Calculated properties

smithsonite (ZnCO3) (R-3c), +1.6% biaxial strain in the (0001) plane, other dimensions held by DFT (PBEsol) → static dielectric constant 11.5 [measured: unstrained ZnCO3 (smithsonite, R-3c): static permittivity = 9.5]
monoclinic zirconium chloride (ZrCl₄) (P2/c, No. 13), -1.2% biaxial strain in the (010) plane by PBE+D3(BJ) → static dielectric constant 6.1